{"compound": "surface obtained by adding 4.7 F atoms per nm² to bare W(110)", "system": "recoil ejection of WF from the surface, kick along the outward normal to the group WF as a whole with ligands that it shared with its neighbours, which has 10 W-W, 1 W-F and 1 F-W bonds to the surface and whose W lies 1.52 Å below the highest atom, 0.85 nm² cell at 0 K, one trajectory after a recoil of 11.75 eV", "method": "r2SCAN molecular dynamics", "instantaneous restoring force experienced by the WF moiety at time 175.04 fs [eV/Å]": 1.36, "instantaneous restoring force experienced by the WF moiety at time 233.88 fs [eV/Å]": 0.55}